Computed values

At the r²SCAN-D4//ωB97X-D3(BJ) level, the reactant complex of the gas-phase insertion AlCl3 + SiCl2 → Al(SiCl3)Cl2 (singlet) (remark: not checked against measurements) shows an enthalpy at 298 K with respect to the infinitely separated reactants of -89.7 kJ mol⁻¹. According to ωB97M-V//ωB97X-D3(BJ), the initial complex of Nb(CH3)3Cl2 with AlH3 on the gas-phase ligand-exchange pathway to NbH(CH3)3Cl + AlH2Cl (singlet spin state) (remark: not checked against measurements) has an enthalpy at 298 K with respect to the infinitely separated reactants of -66.1 kJ mol⁻¹. According to PW6B95-D3(BJ)//ωB97X-D3(BJ), an intermediate of the gas-phase ligand exchange ZnCl2 + AlH(CH3)2 → ZnHCl + Al(CH3)2Cl (singlet, with both the old and the new bonds) (remark: not checked against measurements) has an enthalpy at 298 K with respect to the infinitely separated reactants of -133.9 kJ mol⁻¹. At the PBE0-D3(BJ)//ωB97X-D3(BJ) level, the reactant complex of the gas-phase reaction Al(CH3CH(CH3)O)(CH3)2 + Si(NH2)(OSiH3)3 → Al(CH3)2(NH2) + Si(OSiH3)3(OCH(CH3)2) (singlet; second reactant: a molecular model of an amino group on oxide; surface modeled: silicon oxynitride) (remark: not checked against measurements) shows an enthalpy at 298 K with respect to the infinitely separated reactants of -111.4 kJ mol⁻¹. At the r²SCAN-D4//ωB97X-D3(BJ) level, an intermediate of the gas-phase ligand exchange Cu(iPr-amd) + AlH3 → CuH + AlH2(iPr-amd) (singlet, with both the old and the new bonds; iPr-amd: N,N'-diisopropylacetamidinate) (remark: not checked against measurements) shows an enthalpy at 298 K with respect to the infinitely separated reactants of -299.1 kJ mol⁻¹. At the r²SCAN-D4//ωB97X-D3(BJ) level, the reactant complex of the gas-phase abstraction Ru(C2H5)Cp(CO)2 + H → Ru(C2H4)Cp(CO)2 + H2 (S = 1/2) (remark: not checked against measurements) shows an enthalpy at 298 K with respect to the infinitely separated reactants of -1.6 kJ mol⁻¹. According to PBE0-D3(BJ)//ωB97X-D3(BJ), the product complex of the gas-phase reaction Hf(CH3O)3Cp + Si(OH)(NH2)3 → Hf(OSi(NH2)3)(CH3O)2Cp + CH3OH (singlet; second reactant: a molecular model of a silanol on nitride; surface modeled: silicon nitride) (remark: not checked against measurements) has an enthalpy at 298 K with respect to the infinitely separated reactants of -74.8 kJ mol⁻¹. At the PW6B95-D3(BJ)//ωB97X-D3(BJ) level, the reactant complex of the gas-phase ligand exchange MoH2Cp2 + AlI3 → MoHCp2I + AlHI2 (singlet) (remark: not checked against measurements) shows an enthalpy at 298 K with respect to the infinitely separated reactants of -145.7 kJ mol⁻¹. At the PW6B95-D3(BJ)//ωB97X-D3(BJ) level, the reactant complex of the gas-phase abstraction Ru(EtCp)(dmpd) + OH → Ru(CH3C(CH2)CHC(CH2)CH2)(EtCp) + H2O (doublet; dmpd: 2,4-dimethylpentadienyl) (remark: not checked against measurements) shows an enthalpy at 298 K with respect to the infinitely separated reactants of -98.4 kJ mol⁻¹. At the PBE0-D3(BJ)//ωB97X-D3(BJ) level, the pre-reaction complex of the gas-phase oxidative addition Co(CH2CHCH2)(CO)2 + Si2H6 → Co(CH2CHCH2)(SiH3)2(CO)2 (singlet spin state) (remark: not checked against measurements) shows an enthalpy at 298 K with respect to the infinitely separated reactants of -36.2 kJ mol⁻¹. At the ωB97M-V//ωB97X-D3(BJ) level, an intermediate of the gas-phase reaction Hf(CH3O)3Cp + HOSiH2OSiH2OH → Hf(OSiH2OSiH2OH)(CH3O)2Cp + CH3OH (singlet, whose only reacting bonds are the old Hf-O and the old H-O and the new Hf-O and the new H-O, off the path; path: direct proton transfer from the second OH; second reactant: a molecular model of a pair of neighbouring silanols; surface modeled: silica) (remark: not checked against measurements) shows an enthalpy at 298 K with respect to the infinitely separated reactants of -104.4 kJ mol⁻¹. At the PW6B95-D3(BJ)//ωB97X-D3(BJ) level, the reactant complex of the gas-phase reaction HfCp2Cl2 + C6H5OH → Hf(OC6H5)Cp2Cl + HCl (singlet; second reactant: a molecular model of a phenolic hydroxyl; surface modeled: an oxidised carbon mask, or a resist) (remark: not checked against measurements) shows an enthalpy at 298 K with respect to the infinitely separated reactants of -36.1 kJ mol⁻¹.